{"compound": "cadmium tin diarsenide", "space_group": "Cm", "method": "HSEsol", "near-Fermi-level density of states (DOS, window half-width ≈ 0.2 eV) [states/eV per atom]": 0.066}